DFT results

| formula | space group | method | volume [Å³/atom] |
|---|---|---|---|
| Rb2ZnOS | Cmc21 | PBE | 27.4 |
| rhombohedral NaMgI3 (sodium magnesium iodide) | R-3 | r2SCAN | 35.4 |